| formula | case | theory | remark | quadrupole coupling C_Q of ¹⁷O [MHz] | field-gradient asymmetry η |
|---|---|---|---|---|---|
| amorphous InGaO_x (In/Ga = 1/2) | O atom (bonded to 2 In and 1 Ga at 1.89 to 2.15 Å), quenched structure 8, no defects | r²SCAN | such values missed their lab check; a learned potential made the glass | 4.90 | 0.06 |